[HSE06] SnNa₂I₃Cl (space group #38): calculated band gap = 2.9 eV
[HISS] V₃SiC (space group #63): calculated band gap = 0.0 eV
[BLYP] MgCdTe2 (space group Cm): calculated band gap = 1.5 eV
[HSE06] titanium palladium silicide (TiPdSi) (space group #62), (010) surface, 5.6 Å film: calculated band gap = 0.0 eV
[GGA-PBEsol] Ca2Ni3O8 (space group C2/m), (110) surface, 5.0 Å film (remark: doubtful: the gap is so narrow that the bands may be crossed or inverted): calculated band gap = 0.1 eV
[r2SCAN+rVV10] V-Mn-Ru-Co compound VMnRuCo (space group #216), (110) surface, 6.2 Å film (remark: doubtful): calculated band gap = 0.0 eV
[HSE06] calcium yttrium selenide (Ca₄YSe₅) (space group #139), (110) surface, 11.6 Å film: calculated band gap = 0.0 eV
[HISS] tantalum tungsten carbide (TaWC₂), slab model of the (11-20) surface, about 7 Å thick: calculated band gap = 0.0 eV